Computed values

With DFT-PBEsol, we obtain for 2H-BaMnO3 [P6_3/mmc, No. 194] a magnetic moment per atom of 0.60 μ_B/atom.
Calculations on a slab model of the (100) surface of Fe4Ni (slab thickness ca. 12 Å, Miller indices {211} referred to the underlying cubic lattice) with DFT-PBEsol yield a magnetic moment per atom of 2.19 μ_B/atom.
With vdW-DF-cx, we obtain for the tetragonal Co3Ni (110) surface [P4/mmm, No. 123] (3.4 Å thick layer) a magnetic moment per atom of 1.52 μ_B/atom.
Calculations on the (100) surface of CoPtNi [Imm2] (6.6 Å film) with DFT-PBE yield a magnetic moment per atom of 1.04 μ_B/atom.
With DFT-PBE, we obtain for monoclinic Co3Ge2Hf2SiTi [Pm, No. 6] (remark: doubtful) a magnetic moment per atom of 0.09 μ_B/atom.
With DFT-PBEsol, we obtain for the tetragonal CaGe2Mn2 (100) surface [I4/mmm, No. 139] (7.9 Å thick layer) a magnetic moment per atom of 0.90 μ_B/atom.
With DFT-PBEsol, we obtain for the cubic MnS2 (001) surface [Fd-3m, No. 227] (9.3 Å thick layer) a magnetic moment per atom of 0.89 μ_B/atom.
With DFT-PBEsol, we obtain for orthorhombic O8RuTaTi2 [Immm, No. 71] a magnetic moment per atom of 0.06 μ_B/atom.